First-principles data

compound & space group & case & functional & remark & result & experiment \\
\hline
Nb3Ni & Pm-3n & - & HSE06 & - & energy of formation -0.03 eV per atom & - \\
BiSc$_{4}$Te$_{4}$ & C2/m & - & r2SCAN & - & mean distance from the Bi site to its 6 nearest neighbours 2.970 Å & - \\
MgHgO2 & C2/c & - & SevenNet-0 (machine-learned potential) & - & volume 13.5 Å³ per atom & - \\
Ir$_{3}$Nb & P6$_{3}$/mmc & - & PBEsol & - & density of states within about 0.4 eV of the Fermi level 0.408 states/eV per atom & - \\
Ba4CuPdO6 & C2/m & - & r2SCAN+rVV10 & - & volume 17.0 Å³ per atom & - \\
Pt3Ni2 & C2/m & on the lattice of Rh3Ni2 & LDA & - & net moment 0.00 μB per atom & - \\
Ni$_{2}$Y$_{2}$Te & P$\bar{6}$m2 & - & PET-OMat-S (machine-learned potential) & - & shear modulus (Hill average) 24.84 GPa; Young's modulus (Hill average) 67.21 GPa; elastic constant C11 103.5 GPa; elastic constant C12 71.97 GPa; elastic constant C13 53.62 GPa; elastic constant C33 120.1 GPa & - \\
Sn$_{2}$Cu & R$\bar{3}$m & fixed AuSn$_{2}$ cell & LDA+SOC & - & density of states within about 0.2 eV of the Fermi level 0.468 states/eV per atom & - \\
Mg2Zn3SeTe4 & R3m & - & r2SCAN & - & volume 29.1 Å³ per atom & - \\
SnZnP$_{2}$ & P$\bar{4}$m2 & - & HSE06 & - & calculated smallest direct gap 1.400 eV & SnZnP2 (I-42d): band gap 1.45 eV (298 K) \\
Sn$_{2}$Ir & I4/mcm & - & HSE06 & - & density of states within about 0.2 eV of the Fermi level 0.232 states/eV per atom; energy relative to the Fm-3m structure 73.19 meV/atom & - \\
Ga$_{2}$Se$_{2}$S & Cm & - & rVV10 & - & energy of formation -0.54 eV per atom & - \\
WMoO6 & R3m & +2% uniaxial strain along [0001], other dimensions held & mBEEF & - & calculated smallest direct gap 2.629 eV & - \\
MgK$_{2}$H$_{3}$F & Immm & -1% (001) biaxial strain & r2SCAN+D3(BJ) & without LO-TO splitting & top optical phonon 1325 cm⁻¹ & - \\
Mg$_{2}$Si$_{2}$PAs$_{3}$ & C2 & - & PBEsol & doubtful & mean electronic relative permittivity 9.923; long-wavelength refractive index (mean over directions) 3.150 & - \\
HfBa$_{2}$Se$_{4}$ & I4/mmm & - & HSE06 & - & lattice constant a 5.166 Å; lattice constant c 16.37 Å; density 5.847 g/cm³; mean distance to the nearest neighbour 2.784 Å; shortest distance from Se to its first shell of neighbours 2.583 Å; longest distance from Se to its first shell of neighbours 2.682 Å & - \\
RuMg$_{3}$ & P6$_{3}$/mmc & - & PBEsol+SOC & - & density of states within about 0.2 eV of the Fermi level 0.587 states/eV per atom & - \\
PdPtFe$_{2}$ & P4/mmm & +0.8% (001) biaxial strain & HISS & doubtful: it relaxed to a cell whose proportions differ from the given one's by over 8%; without LO-TO splitting & top optical phonon 221 cm⁻¹ & - \\
Ga$_{4}$InP$_{3}$As$_{2}$ & R3m & +1.5% axial strain in the [11$\bar{2}$0] direction & HSE06 & - & calculated band gap 1.49 eV & - \\
Ca4ZnAl & P4/mmm & - & WC & - & density of states within about 0.2 eV of the Fermi level 0.798 states/eV per atom & - \\
ordered Nb$_{2}$W$_{0.5}$Mo$_{0.5}$ & P$\bar{3}$m1 & - & HSE06 & - & energy of formation -0.05 eV per atom & - \\
CuNiCo & I4mm & - & AM05 & - & net moment 0.72 μB per atom & - \\
cubic Na$_{3}$Sb & - & +0.5% axial strain in the [001] direction & PBEsol & without LO-TO splitting & top optical phonon 167 cm⁻¹ & - \\
NiBa$_{2}$Ge & Cm & - & PBEsol & - & volume 34.2 Å³ per atom & - \\
Ni$_{2}$Zr$_{2}$GeSi & P4mm & - & HSE06 & doubtful: it includes the strain energy of another functional's geometry & energy of formation -0.88 eV per atom & - \\
Ti3Co2Ir3 & P-62m & - & PET-OMat-S (machine-learned potential) & without LO-TO splitting & top optical phonon 260 cm⁻¹ & - \\
Li$_{2}$RbSb & R$\bar{3}$m & - & WC & - & hole mass (harmonic mean over directions) 0.287 m_e; shear modulus (Hill average) 13.34 GPa; Young's modulus (Hill average) 31.89 GPa; elastic constant C11 60.97 GPa; elastic constant C12 8.94 GPa & - \\
Fe$_{2}$RhRuSr$_{2}$Si$_{4}$ & C222 & - & r2SCAN+rVV10 & - & density of states within about 0.2 eV of the Fermi level 0.604 states/eV per atom & - \\
InSBr & Pmn2$_{1}$ & - & MACE-MPA-0+D3(BJ) (machine-learned potential) & - & volume 30.2 Å³ per atom & - \\
SnCs$_{2}$I$_{3}$Br & I4mm & - & LDA & - & energy of formation -1.46 eV per atom & - \\
Zr2SSeTe2 & P3m1 & - & r2SCAN+D3(BJ)-ATM & - & energy of formation -1.39 eV per atom & - \\
Nb4C2SeSTe2 & Cm & - & r2SCAN+D3(BJ) & without LO-TO splitting & top optical phonon 596 cm⁻¹ & - \\